| Compound | Symmetry | Case | Functional | Result |
|---|---|---|---|---|
| InAlSSe | P3m1 | - | PBE0@PBE | calculated energy gap 2.6 eV |
| HfNb2MnP2 | Pmn21 | - | MACE-MPA-0 (machine-learned potential) | incompressibility 157 GPa |
| AuAg | R-3m | (10-10) surface, 5.1 Å film | WC | DOS near EF (about ±0.2 eV) 0.309 states/eV per atom |
| TiNiGe2 | Pmn2_1 | - | DFT (PBEsol) | unit-cell edge length a 3.872 Å; b lattice parameter 5.763 Å; cell parameter along the c axis 5.123 Å; crystal density 7.315 g cm⁻³; avg. NN distance rNN 2.442 Å; shortest interatomic distance 2.403 Å |